Sn diffusion along the coincidence interface of Rh(111) with Al-terminated α-Al2O3(0001) (matched at 3:1 surface cells, rotated by 30°, Al2O3 strained by -2.2% and -2.2%) was studied in PBEsol (remark: the same calculation in r2SCAN missed its lab check; an idealized interface; the cell's two interfaces act on each other across the thin layer), where its energy of substitutional Sn relative to the lowest-energy Sn configuration there equals 0.00 eV.